Simulation summary

MS0 gives the (110) surface of La3Ag2Al4 [C2/m] (8.5 Å film) a mean density of states in a window of roughly ±0.2 eV centred on EF of 0.710 states/eV per atom.

optB88-vdW gives monoclinic Ni6Co2SiGe3 [Pm] a mean density of states in a window of roughly ±0.4 eV centred on EF of 0.603 states/eV per atom.